Calculated properties

According to rev-vdW-DF2, O/Pt(111) adlayer system with atomic O (surface cell area 1.29 nm²) (remark: the surface itself rearranges; at best metastable in rev-vdW-DF2) has a mean reaction energy per adsorbate for forming the adlayer from O2(g), at 11.7 nm⁻² of -0.73 eV.
According to r2SCAN+rVV10//rev-vdW-DF2, an adlayer of N(CH3)2 on Si/Ti-terminated C54-TiSi2(131) (axes a < b < c) (1.11 nm² cell) (remark: not checked against measurements; the surface itself rearranges; a forced packing, past saturation) has a Ē_f per adsorbate (θ = 7.2 nm⁻², zero of energy: CH4(g), NH3(g), H2(g)) of 2.41 eV.
At the rev-vdW-DF2 level, an adlayer of atomic Mo on Si-terminated hexagonal MoSi2(10-11) (1.07 nm² cell) (remark: not checked against measurements; the surface itself rearranges; at best metastable in rev-vdW-DF2; may be far too high, as forms that rebuild the surface were set aside) shows an average formation energy per adsorbed species at 19.7 per square nanometre, referred to solid molybdenum of 0.63 eV.
According to rev-vdW-DF2, atomic fluorine adsorbed as a layer on Si-terminated NbSi2(10-12) (surface cell area 1.53 nm²) (remark: not checked against measurements) has a mean reaction energy per adsorbate for forming the adlayer from F2(g), at 0.7 nm⁻² of -3.98 eV and a mean reaction energy per adsorbate for forming the adlayer from F2(g), at 2.0 nm⁻² of -3.99 eV.
According to optB88-vdW//rev-vdW-DF2, a layer of atomically adsorbed fluorine on the (010) face of NiSi terminated by Ni and Si (indexed with b < a < c) (surface cell area 1.16 nm²) (remark: not checked against measurements; the surface itself rearranges) has a mean reaction energy per adsorbate for forming the adlayer from F2(g), at 10.4 nm⁻² of -3.94 eV.
According to RPBE//rev-vdW-DF2, the Br/ZrSi2(021) adatom layer (Si-terminated substrate, axes c < a < b) (surface cell area 0.92 nm²) (remark: not checked against measurements) has a mean reaction energy per adsorbate for forming the adlayer from Br2(g), at 1.1 nm⁻² of -1.81 eV, a mean reaction energy per adsorbate for forming the adlayer from Br2(g), at 2.2 nm⁻² of -1.78 eV, a mean reaction energy per adsorbate for forming the adlayer from Br2(g), at 3.3 nm⁻² of -1.72 eV, a mean reaction energy per adsorbate for forming the adlayer from Br2(g), at 4.4 nm⁻² of -1.63 eV, a mean reaction energy per adsorbate for forming the adlayer from Br2(g), at 5.5 nm⁻² of -1.50 eV and a mean reaction energy per adsorbate for forming the adlayer from Br2(g), at 6.6 nm⁻² of -1.41 eV.
According to RPBE//rev-vdW-DF2, Si/Rh(111) adlayer system with atomic Si (surface cell area 1.01 nm²) has an adlayer formation energy per adsorbate at 13.9/nm², with gaseous SiH4 and H2 as reference states of -0.72 eV and an adlayer formation energy per adsorbate at 15.9/nm², with gaseous SiH4 and H2 as reference states of -0.62 eV.
At the optB88-vdW//rev-vdW-DF2 level, CHC adsorbed on Ru(10-15) (surface cell area 1.35 nm²) (remark: at best metastable in rev-vdW-DF2) shows an adlayer formation energy per adsorbate at 10.3/nm², with gaseous CH4 and H2 as reference states of 2.46 eV.
According to rev-vdW-DF2, an overlayer of SiCl on Si-terminated NiSi2(111) (surface cell area 1.15 nm²) (remark: not checked against measurements; the surface itself rearranges; at best metastable in rev-vdW-DF2) has a Ē_f per adsorbate (θ = 11.3 nm⁻², zero of energy: SiH4(g), HCl(g), H2(g)) of -0.66 eV.
At the optB88-vdW//rev-vdW-DF2 level, an overlayer of CH3O on Si-terminated Mo3Si(110) (surface cell area 1.35 nm²) (remark: not checked against measurements) shows a Ē_f per adsorbate (θ = 0.7 nm⁻², zero of energy: CH4(g), H2O(g), H2(g)) of 0.10 eV, a Ē_f per adsorbate (θ = 3.0 nm⁻², zero of energy: CH4(g), H2O(g), H2(g)) of 0.12 eV, a Ē_f per adsorbate (θ = 5.9 nm⁻², zero of energy: CH4(g), H2O(g), H2(g)) of 0.09 eV, a Ē_f per adsorbate (θ = 7.4 nm⁻², zero of energy: CH4(g), H2O(g), H2(g)) of 0.11 eV, a Ē_f per adsorbate (θ = 8.9 nm⁻², zero of energy: CH4(g), H2O(g), H2(g)) of 0.23 eV and a Ē_f per adsorbate (θ = 9.6 nm⁻², zero of energy: CH4(g), H2O(g), H2(g)) of 0.34 eV.
At the optB88-vdW//rev-vdW-DF2 level, H/Ir(111) adlayer system with atomic H (surface cell area 1.03 nm²) shows a mean reaction energy per adsorbate for forming the adlayer from H2(g), at 1.0 nm⁻² of -0.47 eV, a mean reaction energy per adsorbate for forming the adlayer from H2(g), at 3.9 nm⁻² of -0.46 eV, a mean reaction energy per adsorbate for forming the adlayer from H2(g), at 5.8 nm⁻² of -0.45 eV, a mean reaction energy per adsorbate for forming the adlayer from H2(g), at 7.8 nm⁻² of -0.44 eV, a mean reaction energy per adsorbate for forming the adlayer from H2(g), at 9.7 nm⁻² of -0.43 eV and a mean reaction energy per adsorbate for forming the adlayer from H2(g), at 11.6 nm⁻² of -0.42 eV.
At the optB88-vdW//rev-vdW-DF2 level, SiH adsorbed on W(110) (surface cell area 1.14 nm²) shows an adlayer formation energy per adsorbate at 14.1/nm², with gaseous SiH4 and H2 as reference states of -0.89 eV.
At the RPBE//rev-vdW-DF2 level, an adlayer of atomic O on Co(0001) (0.85 nm² cell) (remark: not checked against measurements) shows a mean reaction energy per adsorbate for forming the adlayer from O2(g), at 15.3 nm⁻² of -1.41 eV, a mean reaction energy per adsorbate for forming the adlayer from O2(g), at 16.5 nm⁻² of -1.33 eV and a mean reaction energy per adsorbate for forming the adlayer from O2(g), at 18.8 nm⁻² of -1.16 eV.
According to r2SCAN+rVV10//rev-vdW-DF2, an adlayer of HfCp on Hf/N-terminated HfN(100) (1.03 nm² cell) (remark: not checked against measurements; lies above a mixture of thinner and denser layers in rev-vdW-DF2; may be too high, as it was run without spin) has an E_f per adsorbate at 1.9 nm⁻² (average, referenced to Hf(s), CH4(g) and H2(g)) of 5.11 eV and an E_f per adsorbate at 2.9 nm⁻² (average, referenced to Hf(s), CH4(g) and H2(g)) of 4.80 eV.
At the r2SCAN+rVV10//rev-vdW-DF2 level, a layer of atomic fluorine adsorbed on the nitrogen-terminated (10-11) face of ε-TaN (surface cell area 1.12 nm²) (remark: not checked against measurements; the surface itself rearranges; at best metastable in rev-vdW-DF2; lies above a mixture of thinner and denser layers in rev-vdW-DF2; may be far too high, as forms that rebuild the surface were set aside) shows a mean reaction energy per adsorbate for forming the adlayer from F2(g), at 18.8 nm⁻² of -3.85 eV.
At the rev-vdW-DF2 level, a layer of Mo adatoms on the Mo(110) surface (surface cell area 1.12 nm²) (remark: not checked against measurements) shows an average formation energy per adsorbed species at 0.9 per square nanometre, referred to solid molybdenum of 1.12 eV and an average formation energy per adsorbed species at 14.3 per square nanometre, referred to solid molybdenum of -0.01 eV.